Calculated properties

compound	case	method	remark	ionization potential [eV]
In₄Te₂SeS	two-dimensional crystal	PBE	doubtful	5.4
gallium(II) sulfide	two-dimensional crystal, with the lattice vectors of GaSe	PBE	-	6.1